Calculated properties

Mn2FeAl(010) [Pmmm, #47], Mn-terminated, with Al beneath by r²SCAN → work function φ 4.34 eV
monoclinic ZrO2 [P21/c], N on O's site next to Ta on Zr's site by HSE06 → binding energy Eb for N_O (q = +4) + Ta_Zr (q = +1) → (N_O–Ta_Zr) (q = +5) (> 0 is attractive) -0.72 eV, binding energy Eb for N_O (q = +2) + Ta_Zr (q = +1) → (N_O–Ta_Zr) (q = +3) (> 0 is attractive) -0.22 eV, binding energy Eb for N_O (q = -1) + Ta_Zr (q = +1) → (N_O–Ta_Zr) (q = 0) (> 0 is attractive) 0.50 eV, binding energy Eb for N_O (q = -1) + Ta_Zr (q = 0) → (N_O–Ta_Zr) (q = -1) (> 0 is attractive) 0.14 eV
Bi4Se3S3 [Pmc2_1, #26], F_Se, site 2a at 0 0.05 0.71, in the growth that favours it most by r2SCAN+rVV10 with HSE06 band edges (remark: further charges may be stable) → energy of defect formation with the Fermi level at the gap centre 0.21 eV
cubic antiperovskite Ca3SiO(100), terminated by half a layer of Ca2O, with CaSi beneath by r²SCAN (remark: The ionisation energy lies outside the usual range, so it may be wrong) → change in distance of the outermost O atoms from the slab midplane on relaxation -0.15 Å
α-quartz silica, Mg_Si-As_Si complex by r²SCAN → trap level Et − Ev (0/−) 1.52 eV
BeGeAsP [Cc], (010) surface, ending in BeP over GeAs, from the bulk band edges by r²SCAN → IP 5.34 eV
vacancy-ordered double perovskite potassium hexabromoplatinate(IV), (331) face, terminated by 2 Br (out of KBr3), with KBr (out of KBr3) and Pt beneath by r2SCAN+rVV10 → surface energy per unit area 0.20 J/m2
sodium yttrium borohydride(100) [C222_1, #20], terminated by half a layer of H, with 2 H (out of B2H2), 2 B (out of B2H2), 2 H, half a layer of H and 2 H beneath, from the bulk band edges by r²SCAN → CBM depth below vacuum 2.96 eV
nickel sulfate(110) [Cmcm, #63], terminated by half a layer of Ni, with O beneath by r2SCAN+U → local magnetic moment of the topmost Ni atoms 1.65 μB
rutile germanium dioxide, N_O by HSE06 → emission linewidth at 300 K for hole capture by the -1 charge state 0.71 eV
Lu2O2(O2) [C2/m, #12], V_O, site 4i at 0.4 0 0.55 by HSE06 (remark: further charges may be stable) → trap level Et − Ev (0/−) 3.05 eV, trap depth Ec − Et (0/−) 2.88 eV, trap level Et − Ev (−/3−) 3.34 eV, trap depth Ec − Et (−/3−) 2.59 eV, trap level Et − Ev (3−/4−) 3.65 eV, trap depth Ec − Et (3−/4−) 2.27 eV
Ga7BN8 [Cm, #8] by r²SCAN → heat of formation -0.61 eV atom⁻¹